Simulation summary

Formula & Symmetry & Method & Result \\
\hline
KLi2LaAs2 & P-3m1 & r²SCAN & ΔE$_f$ -1.10 eV per atom \\
Li$_2$ZnSi & P6$_3$/mmc & PBE & density 2.83 g/cm3; decomposition energy (negative if stable) -47 meV/atom; E$_{coh}$ 2.51 eV per atom; Fermi-level density of states 0.10 per eV per atom \\